DFT results

PBEsol on HSE06 geometries run on 4H-SiC, complex of substitutional B on the C site and substitutional Mg on the Si site, 4H polytype, charge -2, spin 1/2, on the quasi-cubic site of C and the quasi-cubic site of Si, about C3v symmetry, nucleus: C with 4 Si at 1.89 to 1.91 Å, 5.23 Å from the atom with the most spin finished: A_iso(¹³C) = 11.5 MHz, dipolar ¹³C hyperfine coupling constant T (A∥ = a_iso + 2T) = 0.16 MHz, integrated spin magnetization in the atom's Voronoi volume = 0.002 electrons
HSE06 hybrid DFT run on diamond (C), substitutional Cd, charge -1, spin 1/2, about C3v symmetry, nucleus: C with 3 C at 1.48 to 1.50 Å and 1 Cd at 1.90 Å, 3.09 Å from the atom with the most spin, mean of 3 alike finished: A_iso(¹³C) = 4.41 MHz, dipolar ¹³C hyperfine coupling constant T (A∥ = a_iso + 2T) = 6.53 MHz, integrated spin magnetization in the atom's Voronoi volume = 0.049 electrons, local s-channel spin population (PAW-sphere projection) = 0.002 electrons, integrated p spin density inside the atomic PAW sphere = 0.032 electrons